Computed values

At the r2SCAN+rVV10 level, the (0001) surface of VRh3 (P63/mmc) (6.4 Å film) shows a density of states within about 0.2 eV of the Fermi energy of 1.148 states/eV per atom.
At the OFR2 level, Se substituting for Sb in NaHgPbSb (F-43m) (1 in 8) shows an energy of substitution of -0.6 eV.
According to PBEsol, Mg substituting for Ta in TaSi2 (P3212) (1 in 9) has a density of states within about 0.4 eV of the Fermi energy of 0.281 states/eV per atom.
At the PET-OMat-S (machine-learned potential) level, BaCa2Mg (P4mm) (remark: without LO-TO splitting) shows an ω_max(Γ) of 180 cm^-1.
According to r2SCAN, a (11-20)-oriented surface of ordered Hg0.5Zn0.5O (R-3m) (8.0 Å film) has an E_vac − E_VBM of 5.6 eV.
According to HSE06, chlorine on the sulfur site in Y4SeS2 (R-3m) (1 in 8) has a density of states within about 0.4 eV of the Fermi energy of 0.460 states/eV per atom.
At the HSE12s level, a (110)-oriented surface of Hf4CN (I41md) (10.7 Å film) shows a workfunction of 3.4 eV.
According to PBEsol+DMFT, Ca2FeMoO6 (P21/c) has a largest screened d-shell local moment in the paramagnetic phase of 4.669 μB and a maximum instantaneous local moment of a d shell of 4.705 μB.